With LDA, we obtain for neutral V_Ru in ZrRuPdGa (I-4m2) (32-atom cell) a density of states within about 0.4 eV of the Fermi level of 0.424 states/eV per atom. With MACE-MPA-0 (machine-learned potential), we obtain for a neutral Al interstitial in LaRuPd2Al4 (R-3m) (32-atom cell, from the pure elements) a formation energy of 0.0 eV. Calculations on neutral C_i in Ti3HfCN3 (Amm2) (32-atom cell, from the pure elements) with PET-MAD-S 1.6 (machine-learned potential) yield a formation energy of 5.1 eV. With PBEsol, we obtain for HfWN (P3m1) a bulk modulus of 262 GPa. With AM05, we obtain for a neutral Cu vacancy in CuMnSnSe4 (Imma) (28-atom cell, from the pure elements) (remark: doubtful: it includes the strain energy of another functional's geometry) a formation energy of -0.2 eV. With r²SCAN+SOC, we obtain for neutral V_Pd (next to 2 Ge and 9 Pd) in Pd4Ge (Cmmm) (30-atom cell) a density of states within about 0.4 eV of the Fermi level of 0.440 states/eV per atom. With PET-OMat-S (machine-learned potential), we obtain for VMo4GeSi2 (I4/mcm) a bulk modulus of 219 GPa. With MS-PBEl, we obtain for WIrRh3Ni3 (P-4m2) a theoretical band gap of 0.0 eV. Calculations on neutral Hf_Rh in Ti2Ni-type Hf2Rh (24-atom cell, Rh-rich) with r2SCAN yield a formation energy of 3.1 eV. With HSE06, we obtain for Se_Te in a sheet of zirconium monotelluride (ZrTe) (1 in 18) (remark: doubtful) an ionization potential of 3.9 eV. Calculations on Ag2CdGeSe3Te (Cm) with HSE06 yield a shortest distance between two atoms of 2.379 Å. With MACE-MPA-0 (machine-learned potential), we obtain for W_Hf in HfCo4Ga3 (P4/mmm) (1 in 4) a substitution energy of 1.5 eV.